Calculated properties

PbH₃Cl (space group Cmc2₁, no. 36) (at 1 gigapascals) was studied in HSE06+D3, where its CBM effective mass equals 0.39 m_e.
Cs₂FeBrF₆ (space group I4/mmm, no. 139) (spins antiparallel between neighbouring (101) planes) was studied in DFT (PBEsol), where its maximum local spin moment equals 4.058 Bohr magnetons and its relative energy vs. the run started from ferromagnetic order equals -164.7 meV per Fe atom.
Within RPA@r²SCAN, Au₂SbSe (space group R3̄m, no. 166) is found to have a heat of formation of 0.05 eV atom⁻¹.
Within DFT (r2SCAN), BeCu₂GeSe₄ (space group I4̄, no. 82) is found to have an atomic volume of 20.3 Å^3/atom.
Within WC, SiSn (space group P63mc) (+3% biaxial strain in the (0001) plane) (remark: without LO-TO splitting) is found to have a highest phonon wavenumber at q = 0 (without LO–TO splitting) of 330 cm-1.
Within DFT (r2SCAN), Sc₂Ir intermetallic (space group I4/mcm, no. 140) is found to have a heat of formation of -0.86 eV atom⁻¹.
Within rev-vdW-DF2, Ta2WMoSe8 (space group P-6m2) (+0.8% uniaxial strain along [11-20]) is found to have a DOS within ~0.4 eV of EF of 0.382 states/eV per atom, an E_strained − E_unstrained of 0.587 meV/atom and an axial stress under uniaxial loading (tensile positive) of 1.182 GPa.
MoIrCo5Al (space group Amm2) was studied in DFT (PBEsol), where its heat of formation equals -0.16 eV atom⁻¹.
TaTiCo₃Cu intermetallic (space group R3m, no. 160) (uniaxial [0001] strain of +1.6%) was studied in HISS+SOC, where its atomic volume equals 12.4 Å^3/atom.
Within DFT (PBEsol), CaMgHg₂Zn₃S₇ (space group Cm, no. 8) (at 0.5 gigapascals) is found to have an atomic volume of 22.5 Å^3/atom.
Nb₂V₂Cr₆CoNi (space group P2/m, no. 10) was studied in HSEsol, where its computed band gap equals 0.00 eV.
Within DFT (r2SCAN), PbSrSTe (space group R3m, no. 160) is found to have a heat of formation of -1.40 eV atom⁻¹.
Within DFT (PBEsol), magnesium cadmium mercury sulfide (MgCd₂HgS₄) (space group I4̄2m, no. 121) is found to have a median photon energy of the optical transitions of 5.403 eV.
C₈H₈I₄ (space group P2₁/c, no. 14) (uniaxial [010] strain of +2%) was studied in PET-OMAD-S+D3(BJ) (machine-learned potential), where its atomic volume equals 13.7 Å^3/atom.
scandium indium nitride (Sc₄In₃N₇) (space group I4/mmm, no. 139) (I4/mmm ordering, 57% unlike pairs) was studied in hybrid DFT (HSE06), where its computed minimum direct band gap equals 1.696 eV and its relative energy vs. I4mm ordering equals 14.21 meV/atom.
Within OFR2, ScTiCo₂ intermetallic (space group P4/mmm, no. 123) is found to have an atomic volume of 13.9 Å^3/atom.